[r2SCAN] orthorhombic RhFe₅Ta₆ (Immm): distance between the nearest tantalum and iron atoms = 2.63 angstrom, distance between the nearest tantalum and rhodium atoms = 2.70 angstrom
[r2SCAN+rVV10] monoclinic SnHgAg₂SeS₃ (Cm): zz component of the Ag electric-field-gradient tensor in its principal axis system = -5.42 ×10²¹ V/m², (Vxx − Vyy)/Vzz at the Ag site = 0.96, zz component of the Sn electric-field-gradient tensor in its principal axis system = -0.98 ×10²¹ V/m², (Vxx − Vyy)/Vzz at the Sn site = 0.54, zz component of the Se electric-field-gradient tensor in its principal axis system = -25.9 ×10²¹ V/m², (Vxx − Vyy)/Vzz at the Se site = 0.86
[r2SCAN+U] triclinic MgCr₂O₁₀P₂ (P1): magnetization = 0.28 T
[r2SCAN] La2CuAu2 (C2/m): absorption cross section per unit volume of a small sphere in water from 400 to 700 nm = 28 μm²/μm³, absorption cross section per unit volume of a small sphere in water from 700 to 1350 nm = 4.8 μm²/μm³